Simulation summary

Ru(CH2CHCH2)(ads) → Ru(ads) + CH2CHCH2(ads) on Ru(0001) was studied in RPBE//rev-vdW-DF2, where its activation barrier from the adsorbed reactant equals 1.02 eV. Within r²SCAN+rVV10//rev-vdW-DF2, scission of surface-bound CH3CH into surface-bound CH3 and CH on Mo(321) (remark: the same calculation in rev-vdW-DF2 missed its lab check) is found to have an activation barrier from the adsorbed reactant of 0.82 eV.